First-principles data

rhombohedral Cs₆OCl₄ [R3̄c, No. 167], +2% (0001) biaxial strain by DFT-HSE06 → theoretical smallest direct gap 3.006 eV
rhombohedral barium titanate, [0001] axis strained uniaxially by -3% by DFT-PBEsol → theoretical smallest direct gap 2.216 eV; vs measured: unstrained BaTiO3 (tetragonal, P4mm): smallest direct gap = 3.13 eV (single crystal, 298 K, from k^2 extrapolation, optical absorption edge)
trigonal ordered AlP₀.₅Sb₀.₅ [P3m1, No. 156], [112̄0] axis strained by -3%, remaining dimensions unchanged by DFT (LDA) (remark: doubtful: the gap is so narrow that the bands may be crossed or inverted) → theoretical smallest direct gap 0.121 eV
hexagonal ordered In₀.₅Ga₀.₅Se [P6̄m2, No. 187] by PBE0@PBE → theoretical smallest direct gap 1.740 eV
cubic sodium tetraselenophosphate [I4̄3m, No. 217], with the lattice vectors of Na₃SbSe₄ by DFT-PBEsol → theoretical smallest direct gap 1.238 eV
tetragonal Ag₂PbGeSe₄ [I4̄, No. 82], [110] axis strained uniaxially by +2% by HSE06@PBE → theoretical smallest direct gap 1.613 eV
monoclinic Ba₂LaNbO₆ [C2/m, No. 12], -3.6% (001) biaxial strain by DFT (LDA) → theoretical smallest direct gap 3.185 eV
Ba3Zr2O7 [I4/mmm], +3% shear strain between [110] and [001] by DFT-PBEsol → theoretical smallest direct gap 3.194 eV
cubic cadmium indium sulfide [Fd3̄m, No. 227] by DFT (LDA) → theoretical smallest direct gap 1.357 eV; vs measured: smallest direct gap = 2.62 eV (spinel, 300 K, allowed transition, optical)
trigonal TiSnS₄ [P3m1, No. 156], at 0.5 GPa by PBE+rVV10L → theoretical smallest direct gap 0.544 eV
tetragonal Bi₂ScAlO₆ [P4/mmm, No. 123] by DFT-PBEsol → theoretical smallest direct gap 0.978 eV
trigonal YLuAl₂O₆ [P3̄m1, No. 164] by HSE06@PBE → theoretical smallest direct gap 5.689 eV
trigonal ordered Mg₀.₅Cd₀.₅Te [P3m1, No. 156], -0.75% (0001) biaxial strain by PBE+SOC → theoretical smallest direct gap 1.283 eV
orthorhombic SrPbAsI [Pmm2, No. 25], at 0.5 GPa by DFT-HSE06 → theoretical smallest direct gap 1.632 eV
monoclinic HfSi₂O₆ [C2, No. 5] by DFT-PBE → theoretical smallest direct gap 5.284 eV
cubic K₂NaGaCl₆ [Fm3̄m, No. 225] by r2SCAN+D3(BJ) → theoretical smallest direct gap 3.448 eV